Computed values

When RaAg2SnSe4(001) [I222, orthorhombic] (slab thickness = 8.5 Å) is calculated with HSE, the ionization potential is 5.7 eV.
When Hf2Pt2AlSb [I-42d, tetragonal] is calculated with r²SCAN, the CBM effective mass is 0.74 m₀.
When B5As3Sb2(100) [C2, monoclinic] (slab thickness = 7.8 Å) is calculated with HSE, the theoretical energy gap is 0.7 eV.
We ran r²SCAN on Y-site Sc in Y2Co3Ge [R-3m, rhombohedral] (1-in-8 replacement) and found that its lattice parameter a is 5.215 angstrom, its c is 11.66 angstrom, its average of the 16 shortest interatomic distances from the doping site is 2.964 angstrom and its change in cell volume per atom is -1.326 %.
We ran r²SCAN on Si-site Mn (next to 2 Si and 6 Zr) in zirconium disilicide [Cmcm, orthorhombic] (1-in-36 replacement) and found that its lattice parameter a is 3.702 angstrom, its b is 14.77 angstrom, its c is 3.681 angstrom, its average of the 8 shortest interatomic distances from the doping site is 2.737 angstrom and its change in cell volume per atom is 0.139 %.
We ran r²SCAN on the (11-20) surface of RuIrPd [P3m1] (4.1 Å film) and found that its work function Φ is 4.6 eV.
We ran rVV10 on Br-site Cl (site 2 of 2) in ditellurium bromide [Pnma, orthorhombic] (1-in-16 replacement) and found that its theoretical gap between the highest occupied and lowest unoccupied levels is 0.000 eV.
We ran GGA-PBEsol on Al-site In (next to 4 Co and 4 Fe) in Fe3CoAl4 [P4/mmm, tetragonal] (1-in-16 replacement) and found that its electronic density of states near the Fermi level (within about 0.4 eV) is 0.947 states/eV per atom, its spin polarization ratio near the Fermi energy is -51.21 %, its cell spin magnetic moment is 7.69 μ_B and its highest spin moment of any atom is 0.731 μ_B.
We ran PET-OMat-S (machine-learned potential) on neutral Zr on the Hf site in HfZrO2Se2 [Pmm2, orthorhombic] (relative to the pure elements, supercell of 24 atoms) and found that its E_form is 0.1 eV.
We ran r²SCAN+D3(BJ) on Na3BiO4(010) [P2/c, monoclinic] (slab thickness = 13.4 Å) and found that its electron affinity χ is 3.5 eV.
When GeBi2Te4 [C2/m, monoclinic] is calculated with r²SCANh, the theoretical energy gap is 1.2 eV. Experimentally, GeBi2Te4 (R-3m) has a band gap of 0.23 eV.
We ran HSE on SrAsO3 [C2/m] and found that its formation enthalpy is -1.9 eV per atom.
When a neutral N monovacancy (next to 3 Ge and 1 Zn) in zinc germanium nitride [R3m, rhombohedral] (relative to the pure elements, supercell of 28 atoms) is calculated with optB88-vdW (remark: doubtful: it includes the strain energy of another functional's geometry), the E_form is 2.3 eV.
When Y3CuO6(110) [P-1, triclinic] (slab thickness = 11.5 Å) is calculated with HSE, the theoretical energy gap is 2.3 eV.
When a neutral Pt vacancy in Co2Pt3Ni [P-3] (36-atom cell) is calculated with GGA-PBEsol, the average nearest-neighbor outward relaxation at the defect site is -0.058 angstrom and the largest atomic shift in the host crystal is 0.120 angstrom.
When HNiOCl [R3m, rhombohedral] is calculated with GGA-PBEsol, the highest spin moment of any atom is 1.524 μ_B.